DFT results

## CuMgV$_2$O$_6$ in P2$_1$/c
r²SCAN+U results
theoretical density: 4.33 g/cm^3
energy relative to competing phases: 19 meV per atom

## BaYCuO3 in Pbcm
r²SCAN+rVV10 results
theoretical density: 5.32 g/cm^3
energy relative to competing phases: 66 meV per atom
atomisation energy per atom: 5.92 eV/atom

## BaNi3Se4 in Pc
DFT (r2SCAN) results
theoretical density: 6.14 g/cm^3
energy relative to competing phases: 57 meV per atom
atomisation energy per atom: 4.06 eV/atom
electronic DOS g(E$_F$): 0.24 per eV per atom

## WN$_2$ in Cm
DFT (r2SCAN) results
theoretical density: 9.96 g/cm^3
atomisation energy per atom: 6.06 eV/atom
experiment: WN2 (hexagonal): density 7700 kg/m³

## ScSnSbS5 in P21/m
r²SCAN+rVV10 results
theoretical density: 3.90 g/cm^3
energy relative to competing phases: 23 meV per atom
atomisation energy per atom: 4.20 eV/atom

## Ti$_2$WN$_2$ in P4/nmm
DFT (r2SCAN) results
theoretical density: 9.36 g/cm^3
energy relative to competing phases: 71 meV per atom
atomisation energy per atom: 6.87 eV/atom
electronic DOS g(E$_F$): 0.23 per eV per atom

## NbCo2As3 in Pnma
r²SCAN+rVV10 results
theoretical density: 8.20 g/cm^3
energy relative to competing phases: 58 meV per atom
atomisation energy per atom: 4.69 eV/atom
electronic DOS g(E$_F$): 0.65 per eV per atom

## LiFeN in Pmn21
DFT (LDA) results
theoretical density: 4.76 g/cm^3
energy relative to competing phases: -68 meV per atom
electronic DOS g(E$_F$): 0.32 per eV per atom

## YMo$_5$ in P2$_1$/m
DFT (r2SCAN) results
theoretical density: 8.67 g/cm^3
energy relative to competing phases: 55 meV per atom
atomisation energy per atom: 5.32 eV/atom
electronic DOS g(E$_F$): 0.70 per eV per atom

## Ba3ZnP3 in Cmce, no spin
DFT (r2SCAN) results
theoretical density: 4.42 g/cm^3
atomisation energy per atom: 3.59 eV/atom
electronic DOS g(E$_F$): 0.922 per eV per atom

## Mn(SO4)(OH) in C2/c
r²SCAN+U results
theoretical density: 3.16 g/cm^3
energy relative to competing phases: -17 meV per atom

## VSb$_3$S$_6$ in P2$_1$/m
r²SCAN+rVV10 results
theoretical density: 4.22 g/cm^3
energy relative to competing phases: 44 meV per atom
atomisation energy per atom: 3.69 eV/atom

## CaFeRuO$_4$ in Pmc2$_1$
r²SCAN+U results
theoretical density: 5.74 g/cm^3
energy relative to competing phases: 56 meV per atom
electronic DOS g(E$_F$): 0.08 per eV per atom

## PtAu$_2$ZrO$_5$ in Pmn2$_1$
r²SCAN+rVV10 results
theoretical density: 10.24 g/cm^3
energy relative to competing phases: 89 meV per atom
atomisation energy per atom: 5.21 eV/atom
electronic DOS g(E$_F$): 0.12 per eV per atom

## TiVN$_2$ in P2/c
DFT (r2SCAN) results
theoretical density: 5.66 g/cm^3
energy relative to competing phases: 31 meV per atom
atomisation energy per atom: 6.35 eV/atom
electronic DOS g(E$_F$): 0.17 per eV per atom

## Hf$_3$CdB$_4$ in P-6m2
DFT (r2SCAN) results
theoretical density: 11.18 g/cm^3
energy relative to competing phases: 22 meV per atom
atomisation energy per atom: 6.42 eV/atom
electronic DOS g(E$_F$): 0.19 per eV per atom

## La$_2$NiHfO$_6$ in P2$_1$/c
r²SCAN+U+rVV10 results
theoretical density: 7.83 g/cm^3

## KSr$_5$Ru$_3$Ta$_2$O$_{18}$ in R3
DFT (r2SCAN) results
theoretical density: 6.42 g/cm^3
atomisation energy per atom: 5.79 eV/atom

## InC$_2$ in P-3m1
r²SCAN+rVV10 results
theoretical density: 5.08 g/cm^3
energy relative to competing phases: 27 meV per atom
atomisation energy per atom: 5.99 eV/atom
electronic DOS g(E$_F$): 0.18 per eV per atom

## SrCrSnAs$_2$ in R3m
DFT (r2SCAN) results
theoretical density: 5.30 g/cm^3
energy relative to competing phases: 182 meV per atom
atomisation energy per atom: 3.37 eV/atom
electronic DOS g(E$_F$): 0.42 per eV per atom

## Hf$_2$Nb$_2$Fe$_4$Ge$_3$Si$_4$ in I4/mmm
DFT (r2SCAN) results
theoretical density: 8.56 g/cm^3
energy relative to competing phases: 17 meV per atom
atomisation energy per atom: 5.46 eV/atom
electronic DOS g(E$_F$): 0.33 per eV per atom

## ZrTiGe$_2$N$_5$ in R3m
DFT (r2SCAN) results
theoretical density: 5.63 g/cm^3
energy relative to competing phases: 90 meV per atom
atomisation energy per atom: 5.58 eV/atom
electronic DOS g(E$_F$): 0.14 per eV per atom

## Sr2Ta4H13 in F-43m
DFT (r2SCAN) results
theoretical density: 8.34 g/cm^3
energy relative to competing phases: 4 meV per atom
atomisation energy per atom: 3.82 eV/atom
electronic DOS g(E$_F$): 0.15 per eV per atom

## Sc$_3$S$_4$ in Cmmm
DFT (r2SCAN) results
theoretical density: 3.13 g/cm^3
energy relative to competing phases: 6 meV per atom
atomisation energy per atom: 5.63 eV/atom
electronic DOS g(E$_F$): 0.26 per eV per atom

## YSi$_2$ in R-3m
DFT (r2SCAN) results
theoretical density: 3.98 g/cm^3
atomisation energy per atom: 5.08 eV/atom
electronic DOS g(E$_F$): 0.188 per eV per atom
experiment: YSi2 (phase not stated): density 4.39 g/cm³

## AlTaO4 in Pbcn
DFT (r2SCAN) results
theoretical density: 7.52 g/cm^3
energy relative to competing phases: -27 meV per atom
atomisation energy per atom: 7.03 eV/atom
experiment: density 7.47 g/cm³ (alumotantite)

## Ga$_3$N$_2$ in P3m1
DFT (r2SCAN) results
theoretical density: 6.19 g/cm^3
energy relative to competing phases: 34 meV per atom
atomisation energy per atom: 4.11 eV/atom
electronic DOS g(E$_F$): 0.07 per eV per atom

## Mg3InN3 in R3m
DFT (r2SCAN) results
theoretical density: 4.05 g/cm^3
energy relative to competing phases: 51 meV per atom
atomisation energy per atom: 3.76 eV/atom

## Ti$_3$VN$_4$ in I4/mmm
DFT (r2SCAN) results
theoretical density: 5.54 g/cm^3
energy relative to competing phases: 16 meV per atom
atomisation energy per atom: 6.52 eV/atom
electronic DOS g(E$_F$): 0.46 per eV per atom

## SbAs in R-3m
r²SCAN+rVV10 results
theoretical density: 6.27 g/cm^3
energy relative to competing phases: 10 meV per atom
atomisation energy per atom: 2.93 eV/atom
electronic DOS g(E$_F$): 0.07 per eV per atom
experiment: SbAs (allemontite, R-3m): density 6 g/cm³

## MgCo$_2$O$_3$ in Cmc2$_1$
r²SCAN+U results
theoretical density: 4.41 g/cm^3
energy relative to competing phases: 44 meV per atom

## ZnAl$_3$O$_5$ in P-1
DFT (r2SCAN) results
theoretical density: 4.46 g/cm^3
energy relative to competing phases: 86 meV per atom
atomisation energy per atom: 5.82 eV/atom
electronic DOS g(E$_F$): 0.02 per eV per atom